First-principles data

- hexagonal La$_2$O$_3$ (#164), interstitial Pt: r²SCAN Bader charge of the Pt atom (defect charge +4) 1.35 e, Bader charge of the Pt atom (defect charge +2) 0.72 e, Bader charge of the Pt atom (defect charge 0) -0.12 e
- zinc-blende InP (F-43m), Pt on In's site: r²SCAN+rVV10 Bader charge of the Pt atom (defect charge +1) -0.25 e, Bader charge of the Pt atom (defect charge 0) -0.27 e, Bader charge of the Pt atom (defect charge -2) -0.39 e